DFT results

Crystal, Symmetry, Method, Result
BaMgIrGa₂, P4/mmm, DFT (r2SCAN), Ba 5d partial density of states at the Fermi level per eV per Ba atom 1.10; Ir 5d partial density of states at the Fermi level per eV per Ir atom 0.47; Ga 4s partial density of states at the Fermi level per eV per Ga atom 0.013; Ga 4p partial density of states at the Fermi level per eV per Ga atom 0.27
Ca₂NiRh₃Si₄, P4̄m2, DFT (r2SCAN), Ca 3d partial density of states at the Fermi level per eV per Ca atom 0.43; Ni 3d partial density of states at the Fermi level per eV per Ni atom 0.61; Rh 4d partial density of states at the Fermi level per eV per Rh atom 0.58; Si 3p partial density of states at the Fermi level per eV per Si atom 0.50
Ti₅Rh₄Zn, P4/mmm, DFT (r2SCAN), Ti 3d partial density of states at the Fermi level per eV per Ti atom 1.32; Rh 4d partial density of states at the Fermi level per eV per Rh atom 0.74; Zn 3d partial density of states at the Fermi level per eV per Zn atom 0.019
PdCu3Al4, P4/mmm, DFT (r2SCAN), Pd 4d partial density of states at the Fermi level per eV per Pd atom 0.086; Cu 3d partial density of states at the Fermi level per eV per Cu atom 0.054; Al 3p partial density of states at the Fermi level per eV per Al atom 0.17